Simulation summary

When CsTlSeO3 [P-3m1, #164] is calculated with r²SCAN, the number of electrons in occupied 5p states per Cs atom is 5.9, the occupied Cs 5p band center relative to the valence band maximum is -7.35 eV, the number of electrons in occupied 6s states per Tl atom is 1.9, the occupied Tl 6s band center relative to the valence band maximum is -3.36 eV, the number of electrons in occupied 6p states per Tl atom is 0.6 and the occupied Tl 6p band center relative to the valence band maximum is -3.79 eV.

We ran r²SCAN on Ag(AsF6)F [Imma] and found that its number of electrons in occupied 4d states per Ag atom is 9.3, its occupied Ag 4d band center relative to the valence band maximum is -1.87 eV, its number of electrons in occupied 4s states per As atom is 0.6, its occupied As 4s band center relative to the valence band maximum is -9.61 eV, its number of electrons in occupied 4p states per As atom is 0.9 and its occupied As 4p band center relative to the valence band maximum is -5.86 eV.

We ran r²SCAN on Sc6Sn2C [Fm-3m, #225] and found that its number of electrons in occupied 3d states per Sc atom is 1.8, its occupied Sc 3d band center relative to the Fermi level is -1.91 eV, its number of electrons in occupied 5s states per Sn atom is 1.4, its occupied Sn 5s band center relative to the Fermi level is -8.09 eV, its number of electrons in occupied 5p states per Sn atom is 3.5 and its occupied Sn 5p band center relative to the Fermi level is -2.75 eV.

When RbLiTlI3 [P21/m, #11] is calculated with r2SCAN+rVV10, the number of electrons in occupied 4p states per Rb atom is 6.0, the occupied Rb 4p band center relative to the valence band maximum is -10.34 eV, the number of electrons in occupied 6s states per Tl atom is 2.0, the occupied Tl 6s band center relative to the valence band maximum is -3.90 eV, the number of electrons in occupied 6p states per Tl atom is 1.0 and the number of electrons in occupied 5p states per I atom is 5.5.

When FrK2Sc(PO4)2 [P-3m1, #164] is calculated with r²SCAN, the number of electrons in occupied 2p states per O atom is 5.1 and the occupied O 2p band center relative to the valence band maximum is -2.53 eV.

When La2FeCuN [P4/mmm, #123] is calculated with r²SCAN, the number of electrons in occupied 3d states per Cu atom is 9.7, the occupied Cu 3d band center relative to the Fermi level is -2.94 eV, the number of electrons in occupied 2p states per N atom is 4.1 and the occupied N 2p band center relative to the Fermi level is -4.35 eV.

We ran r2SCAN+rVV10 on C13H12N4O [P-1] and found that its number of electrons in occupied 2p states per C atom is 2.7, its occupied C 2p band center relative to the valence band maximum is -5.12 eV, its number of electrons in occupied 1s states per H atom is 0.7, its occupied H 1s band center relative to the valence band maximum is -5.83 eV, its number of electrons in occupied 2p states per O atom is 4.6 and its occupied O 2p band center relative to the valence band maximum is -3.31 eV.

When Y2Co3ZnGe4 [P-4m2, #115] is calculated with r²SCAN, the number of electrons in occupied 4s states per Ge atom is 1.4, the occupied Ge 4s band center relative to the Fermi level is -9.18 eV, the number of electrons in occupied 4p states per Ge atom is 3.1 and the occupied Ge 4p band center relative to the Fermi level is -3.46 eV.

When ScHfCoSi2 [C2/m, #12] is calculated with r²SCAN, the number of electrons in occupied 3d states per Sc atom is 2.0, the occupied Sc 3d band center relative to the Fermi level is -2.26 eV, the number of electrons in occupied 5d states per Hf atom is 3.2, the occupied Hf 5d band center relative to the Fermi level is -2.08 eV, the number of electrons in occupied 3d states per Co atom is 8.0 and the occupied Co 3d band center relative to the Fermi level is -2.03 eV.

We ran r²SCAN on Ba2Pt4CuSb3 [P-4m2, #115] and found that its number of electrons in occupied 5p states per Ba atom is 6.0, its occupied Ba 5p band center relative to the Fermi level is -13.32 eV, its number of electrons in occupied 5d states per Pt atom is 9.2, its occupied Pt 5d band center relative to the Fermi level is -3.24 eV, its number of electrons in occupied 3d states per Cu atom is 9.8 and its occupied Cu 3d band center relative to the Fermi level is -2.17 eV.

When AuAs2Te [P2/m, #10] is calculated with r²SCAN, the number of electrons in occupied 5d states per Au atom is 9.5, the occupied Au 5d band center relative to the Fermi level is -4.89 eV, the number of electrons in occupied 4s states per As atom is 1.8, the occupied As 4s band center relative to the Fermi level is -10.92 eV, the number of electrons in occupied 4p states per As atom is 3.4 and the occupied As 4p band center relative to the Fermi level is -3.66 eV.

When Ba4Zn3Ge [Pmm2, #25] is calculated with r²SCAN, the number of electrons in occupied 5p states per Ba atom is 6.0, the occupied Ba 5p band center relative to the Fermi level is -14.28 eV, the number of electrons in occupied 3d states per Zn atom is 10, the occupied Zn 3d band center relative to the Fermi level is -7.25 eV, the number of electrons in occupied 4s states per Ge atom is 1.8 and the occupied Ge 4s band center relative to the Fermi level is -7.68 eV.

We ran r2SCAN+rVV10 on C14H14O3P2S [P-1, #2] and found that its number of electrons in occupied 2p states per O atom is 4.9, its occupied O 2p band center relative to the valence band maximum is -3.49 eV, its number of electrons in occupied 3p states per S atom is 3.9 and its occupied S 3p band center relative to the valence band maximum is -2.38 eV.

When YCo3Sn2 [P6/mmm] is calculated with r²SCAN, the number of electrons in occupied 5p states per Sn atom is 3.0 and the occupied Sn 5p band center relative to the Fermi level is -3.75 eV.

We ran r²SCAN on ZrRhAl [P-62m, #189] and found that its number of electrons in occupied 4d states per Zr atom is 2.9, its occupied Zr 4d band center relative to the Fermi level is -2.45 eV, its number of electrons in occupied 4d states per Rh atom is 8.4, its occupied Rh 4d band center relative to the Fermi level is -3.06 eV, its number of electrons in occupied 3p states per Al atom is 2.2 and its occupied Al 3p band center relative to the Fermi level is -2.92 eV.

We ran r²SCAN on K2CmF7 [C2/c, #15] and found that its number of electrons in occupied 2p states per F atom is 5.5 and its occupied F 2p band center relative to the valence band maximum is -1.57 eV.

When Sc3Ru2Cu [Cmmm, #65] is calculated with r²SCAN, the number of electrons in occupied 3d states per Sc atom is 1.8, the occupied Sc 3d band center relative to the Fermi level is -2.03 eV, the number of electrons in occupied 4d states per Ru atom is 7.6, the occupied Ru 4d band center relative to the Fermi level is -1.98 eV, the number of electrons in occupied 3d states per Cu atom is 9.7 and the occupied Cu 3d band center relative to the Fermi level is -3.42 eV.

We ran r²SCAN on Bi2AuO5 [P4/ncc, #130] and found that its number of electrons in occupied 6s states per Bi atom is 1.7, its occupied Bi 6s band center relative to the Fermi level is -8.71 eV, its number of electrons in occupied 6p states per Bi atom is 1.2, its occupied Bi 6p band center relative to the Fermi level is -4.10 eV, its number of electrons in occupied 5d states per Au atom is 8.7 and its occupied Au 5d band center relative to the Fermi level is -4.72 eV.

We ran r2SCAN+rVV10 on C12H11Cl2HgNOS [P-1, #2] and found that its number of electrons in occupied 2p states per C atom is 2.8, its occupied C 2p band center relative to the valence band maximum is -4.83 eV, its number of electrons in occupied 2p states per O atom is 4.6, its occupied O 2p band center relative to the valence band maximum is -2.75 eV, its number of electrons in occupied 3p states per S atom is 3.8 and its occupied S 3p band center relative to the valence band maximum is -3.08 eV.

When NdCo2B2 [P21/c, #14] is calculated with r²SCAN, the number of electrons in occupied 5d states per Nd atom is 2.1, the occupied Nd 5d band center relative to the Fermi level is -2.93 eV, the number of electrons in occupied 3d states per Co atom is 7.8, the occupied Co 3d band center relative to the Fermi level is -1.92 eV, the number of electrons in occupied 2p states per B atom is 2.6 and the occupied B 2p band center relative to the Fermi level is -3.36 eV.

We ran r2SCAN+rVV10 on C18H30N12NiO8S6 [P-1, #2] and found that its number of electrons in occupied 2p states per N atom is 3.7, its occupied N 2p band center relative to the valence band maximum is -6.45 eV, its number of electrons in occupied 1s states per H atom is 0.5, its occupied H 1s band center relative to the valence band maximum is -7.53 eV, its number of electrons in occupied 3p states per S atom is 3.4 and its occupied S 3p band center relative to the valence band maximum is -2.93 eV.

When Hg7O3Cl2 [Pbcm, #57] is calculated with r²SCAN, the number of electrons in occupied 5d states per Hg atom is 9.9, the occupied Hg 5d band center relative to the valence band maximum is -5.65 eV, the number of electrons in occupied 2p states per O atom is 5.2, the occupied O 2p band center relative to the valence band maximum is -2.66 eV, the number of electrons in occupied 3p states per Cl atom is 5.7 and the occupied Cl 3p band center relative to the valence band maximum is -2.08 eV.

We ran r²SCAN on LaCu2InSn [P4/nmm, #129] and found that its number of electrons in occupied 5p states per Sn atom is 3.2 and its occupied Sn 5p band center relative to the Fermi level is -2.59 eV.

When Rb3Eu(PO4)2 [P-3m1, #164] is calculated with r²SCAN, the number of electrons in occupied 3p states per P atom is 1.1, the occupied P 3p band center relative to the valence band maximum is -4.78 eV, the number of electrons in occupied 2p states per O atom is 5.0 and the occupied O 2p band center relative to the valence band maximum is -2.50 eV.